When barium tetrafluorostannate (BaSnF4) [P4/nmm, tetragonal] (element: F) is calculated with r2SCAN-L, the average nuclear shielding constant of fluorine-19 is 180 ppm and the spread of ¹⁹F σ_iso over crystallographic sites is 89 ppm.